Simulation summary

Q: What does PBEsol give for YNi$_4$Si$_6$ in I$\bar{4}$2m (on the lattice of YRu4Si6)?
A: The density of states within about 0.4 eV of the Fermi level is 0.478 states/eV per atom.

Task: estimate the LDA result for NbCo$_4$Pt in F$\bar{4}$3m (-1.5% biaxial strain in the (001) plane).
Answer: energy relative to the unstrained cell 7.756 meV/atom and mean in-plane stress, positive in tension -7.327 GPa

Q: What does GAM give for Cu$_2$TiN$_2$ in P$\bar{3}$m1?
A: The bulk modulus is 137 GPa.

Q: What does OFR2 give for Nb$_3$Au$_2$ in I4/mmm (+3% uniaxial strain along [001])?
A: The density of states within about 0.2 eV of the Fermi level is 0.717 states/eV per atom, the energy relative to the unstrained cell is 8.507 meV/atom and the uniaxial stress, positive in tension is 4.994 GPa.

Task: estimate the r2SCAN result for Ta2Mn in I4/mmm.
Answer: density of states within about 0.2 eV of the Fermi level 0.343 states/eV per atom, mean Fermi velocity 6.520 10⁵ m/s, shear modulus (Hill average) 111.5 GPa, Young's modulus (Hill average) 288.9 GPa, elastic constant C11 432.7 GPa and elastic constant C12 122.5 GPa

Task: estimate the SevenNet-0 (machine-learned potential) result for PtZn7 in Fm-3m.
Answer: lowest optical phonon at the zone centre (negative if imaginary) 49.90 cm⁻¹

Task: estimate the PET-OMat-S (machine-learned potential) result for Co$_6$BGe$_2$ in P$\bar{6}$2m.
Answer: volume 11 Å³/atom

Task: estimate the mTASK result for AlGaS$_2$Se in Cmc2$_1$ (+1.6% biaxial strain in the (010) plane, other dimensions held) (remark: doubtful).
Answer: mean electron effective mass 0.47 m_e